DFT results

r²SCAN+rVV10 predicts that NaTmMgCl6 [P-31c] has an average QTAIM atomic volume of Na of 9.4 Å3, an average QTAIM atomic volume of Tm of 13.7 Å3, an average QTAIM atomic volume of Mg of 5.5 Å3 and an average QTAIM atomic volume of Cl of 32.1 Å3.
r²SCAN predicts that rhombohedral SnGaRh₄Sc₂ [#166] has an average QTAIM atomic volume of Sc of 9.6 Å3, an average QTAIM atomic volume of Rh of 19.0 Å3, an average QTAIM atomic volume of Ga of 13.2 Å3 and an average QTAIM atomic volume of Sn of 16.8 Å3.
r²SCAN predicts that orthorhombic Ga₅InNi₂ [#71] has an average QTAIM atomic volume of Ni of 14.2 Å3, an average QTAIM atomic volume of In of 20.2 Å3 and an average QTAIM atomic volume of Ga of 15.4 Å3.
r²SCAN gives rhombohedral SrRhB₂O₆ [#148] an average QTAIM atomic volume of Sr of 16.7 Å3, an average QTAIM atomic volume of Rh of 10.8 Å3, an average QTAIM atomic volume of B of 1.6 Å3 and an average QTAIM atomic volume of O of 13.8 Å3.
r²SCAN gives tetragonal InIrRhTi [#119] an average QTAIM atomic volume of Ti of 9.4 Å3, an average QTAIM atomic volume of Rh of 17.8 Å3, an average QTAIM atomic volume of Ir of 20.9 Å3 and an average QTAIM atomic volume of In of 14.3 Å3.
r²SCAN predicts that triclinic Zn₇Sr₂F₁₈ [#2] has an average QTAIM atomic volume of Sr of 17.3 Å3, an average QTAIM atomic volume of Zn of 8.5 Å3 and an average QTAIM atomic volume of F of 12.9 Å3.
r²SCAN+rVV10 gives C24H24N10O8Zn [P-1] an average QTAIM atomic volume of Zn of 9.1 Å3, an average QTAIM atomic volume of C of 10.1 Å3, an average QTAIM atomic volume of O of 15.3 Å3, an average QTAIM atomic volume of N of 12.7 Å3 and an average QTAIM atomic volume of H of 5.3 Å3.
r²SCAN gives orthorhombic Mo₃W₄Ta [#47] an average QTAIM atomic volume of Ta of 14.2 Å3, an average QTAIM atomic volume of W of 17.1 Å3 and an average QTAIM atomic volume of Mo of 15.2 Å3.
r²SCAN gives tetragonal Ni₉Hf₂Te [#123] an average QTAIM atomic volume of Hf of 11.9 Å3, an average QTAIM atomic volume of Ni of 12.2 Å3 and an average QTAIM atomic volume of Te of 18.2 Å3.
r²SCAN predicts that Ca6N3HI2 [P-3m1] has an average QTAIM atomic volume of Ca of 13.9 Å3, an average QTAIM atomic volume of N of 22.4 Å3, an average QTAIM atomic volume of H of 16.9 Å3 and an average QTAIM atomic volume of I of 39.2 Å3.
r²SCAN+rVV10 predicts that AcNBr [C2/m] has an average QTAIM atomic volume of Ac of 23.3 Å3, an average QTAIM atomic volume of N of 13.8 Å3 and an average QTAIM atomic volume of Br of 39.2 Å3.
r²SCAN predicts that monoclinic MgSr₃Ge₂O₈ [#15] has an average QTAIM atomic volume of Sr of 16.5 Å3, an average QTAIM atomic volume of Mg of 4.6 Å3, an average QTAIM atomic volume of Ge of 7.6 Å3 and an average QTAIM atomic volume of O of 15.0 Å3.
r²SCAN gives rhombohedral W₇Ti [#166] an average QTAIM atomic volume of Ti of 9.6 Å3 and an average QTAIM atomic volume of W of 16.7 Å3.
r²SCAN predicts that Sr3Mg2Al4 [C2/m] has an average QTAIM atomic volume of Sr of 22.0 Å3, an average QTAIM atomic volume of Mg of 11.9 Å3 and an average QTAIM atomic volume of Al of 42.4 Å3.
r²SCAN+rVV10 gives triclinic IrPbF₇ [#2] an average QTAIM atomic volume of Pb of 20.7 Å3, an average QTAIM atomic volume of Ir of 10.6 Å3 and an average QTAIM atomic volume of F of 12.6 Å3.
r²SCAN gives monoclinic Ti₂Sc₄Ge₃C₃ [#15] an average QTAIM atomic volume of Sc of 10.5 Å3, an average QTAIM atomic volume of Ti of 9.4 Å3, an average QTAIM atomic volume of Ge of 25.3 Å3 and an average QTAIM atomic volume of C of 15.9 Å3.